* amorphous InGaZnO4, O atom (of a hydroxyl; neighbours In at 2.14 Å (which has 6 O), Zn at 2.21 Å (6 O); H at 0.981 Å; 0.98 Å from the defect) at interstitial H (charge +1; as a hydroxyl; nearest metals Zn at 2.5 Å, Zn at 2.5 Å, In at 2.6 Å, In at 2.8 Å and In at 3.1 Å), 1 eV broadening, energy scale calibrated to ZnO's measured peak: r²SCAN with half a core hole (remark: such values missed their lab check; a learned potential made the glass; includes a lasting rearrangement of the glass) onset of the O K-edge absorption (where the cross-section reaches 0.25 Mb) 532.25 eV, centroid of the O K-edge absorption (over 528 to 548 eV) 539.52 eV, peak energy of the O K-edge absorption (1st of 3 peaks) 533.5 eV, peak energy of the O K-edge absorption (2nd of 3 peaks) 535.8 eV, peak energy of the O K-edge absorption (3rd of 3 peaks) 539.2 eV